formula; symmetry; system; theory; remark; result
NaAuBr2; R-3m; at 1 GPa; r²SCAN; -; calculated band gap Eg 1.34 eV
HfTiO₄; I4̄m2; ε_biax = +1% in the (001) plane; PET-OMat-S (machine-learned potential); -; cell volume per atom 13.0 Å^3/atom
La₂SSe₂; P6̄m2; -; MACE-MPA-0 (machine-learned potential); -; E_f -1.84 eV/atom
ZrPtAs2Cl2; P2/m; at 4.5 GPa; PBE; -; density of states N(E) averaged over approximately EF ± 0.2 eV 0.374 states/eV per atom
CoNiAl; Cm; -1% biaxial strain in the (001) plane; PBE; -; net magnetization 0.25 μ_B/atom
Ca₂Mg₂OF₆; Pmmn; ε_biax = +2% in the (001) plane; HSE06@PBE; -; calculated minimum direct energy gap 6.333 eV
Sn₃Si₅; P4̄3m; under uniaxial strain of -1.2% in the [111] direction; GFN1-xTB (tight binding); -; cell volume per atom 25.4 Å^3/atom
Al₄ZrC₄; P3̄m1; shear strain of +3% between the [112̄0] and [0001] directions; r²SCAN; -; "density of states N(E) averaged over approximately EF ± 0.4 eV 0.104 states/eV per atom; E_strained − E_unstrained 4.110 meV atom⁻¹; τ_shear 3.756 GPa"
Ga2PAs; P3m1; +2.4% biaxial strain in the (0001) plane; MACE-MPA-0+D3(BJ) (machine-learned potential); -; cell volume per atom 22.4 Å^3/atom
GeSnF₂I₂; -; atomically thin sheet; HSE06; -; calculated band gap Eg 2.12 eV
GeTi3O8; P312; -1.5% uniaxial strain along [0001]; PBEsol; without LO-TO splitting; top zone-centre optical mode 1024 cm⁻¹
ZrNiSi₂; P4/mmm; -; PET-OMat-S (machine-learned potential); -; "elastic stiffness constant C44 63.59 GPa; Hill-averaged Poisson ratio 0.314; polycrystalline P-wave velocity 5.879 km s⁻¹; transverse sound velocity vt of the polycrystalline aggregate 3.062 km s⁻¹; Debye characteristic temperature from elastic data 417.8 K"